- Y5C2Te3 in P-6m2, no. 187, species: Al, start: crystal: r2SCAN+rVV10 first-step aluminum uptake by weight of starting material 1.6 %
- ZrGe3 in Cmcm: r2SCAN first-step aluminum uptake by weight of starting material 2.2 %
- La5P4Br in I4/m, no. 87: r2SCAN+rVV10 first-step aluminum uptake by weight of starting material 1.0 %
- Sc-Ni-In compound ScNi6In6 in P6/mmm, no. 191: r2SCAN first-step aluminum uptake by weight of starting material 5.5 %